Calculated properties

PBEsol gives a (11-20) slab of rhombohedral Co1 Ni2 Pd1 (R3m) (6.4 Å film) a specific surface energy of 2.30 J m⁻².
HSEsol gives a (11-20) slab of hexagonal In1 S2 Sc1 (P6_3/mmc) (5.5 Å film) (remark: doubtful: it includes the strain energy of another functional's geometry) a specific surface energy of 0.74 J m⁻².
vdW-DF predicts that the (001) surface of BaAsF (Cmcm) (6.5 Å film) (remark: doubtful: it includes the strain energy of another functional's geometry) has a specific surface energy of 0.58 J m⁻².
HSE06 predicts that a (100) slab of orthorhombic Ag1 Ga1 Sc1 (Immm) (8.9 Å film) (remark: doubtful: it includes the strain energy of another functional's geometry) has a specific surface energy of 1.41 J m⁻².
HSE06 predicts that the (11-20) surface of Ru3PtAl4 (R-3m) (6.3 Å film) (remark: doubtful: it includes the strain energy of another functional's geometry) has a specific surface energy of 2.53 J m⁻².
HSE06 predicts that a (110) slab of orthorhombic Pd5 Pt4 Zn1 (Pmmm) (4.5 Å film) (remark: doubtful: it includes the strain energy of another functional's geometry) has a specific surface energy of 1.45 J m⁻².
SG4 gives a (11-20) slab of rhombohedral As3 In5 N1 Sb1 (R3m) (4.2 Å film) (remark: doubtful: it includes the strain energy of another functional's geometry) a specific surface energy of 0.28 J m⁻².
PBEsol predicts that the (110) surface of Ti4TaRu5 (P4/mmm) (8.7 Å film) has a specific surface energy of 2.73 J m⁻².
HSEsol predicts that a (010) slab of orthorhombic As1 Ga3 N1 P1 (Imm2) (7.4 Å film) (remark: doubtful: it includes the strain energy of another functional's geometry) has a specific surface energy of 0.74 J m⁻².
PBEsol predicts that the (11-20) surface of TiTaAlN (P-6m2) (6.0 Å film) has a specific surface energy of 2.50 J m⁻².
r2SCAN gives a (100) slab of tetragonal PbO2 (lead dioxide) (I4/m) (11.2 Å film) a specific surface energy of 0.60 J m⁻².
HSE06 predicts that the (100) surface of Ta2Rh3 (Fdd2) (9.4 Å film) (remark: doubtful: it includes the strain energy of another functional's geometry) has a specific surface energy of 2.62 J m⁻².